Computed values

At the HSE06 ΔSCF on r²SCAN+rVV10 geometries level, a C atom (in C6H19HfN4; bonded to 3 H and C; one of 2 alike) of the adsorbed product of the step O-Hf(NEtMe)3* + N2H4 → O-Hf(NEtMe)2(NHNH2)* + HNEtMe (earlier: Hf(NEtMe)4 binds at O-H and loses NEtMe as HNEtMe) on α-cristobalite SiO2(101) surface with 4.9 single silanol groups per nm² (adsorbed at a surface density of 0.61 × 10¹⁴ per cm²) (remark: not checked against measurements; the product may have lower forms) shows a C 1s binding energy shift relative to C bonded to 3 H and one C in gas-phase Hf(NEtMe)4 of -0.16 eV.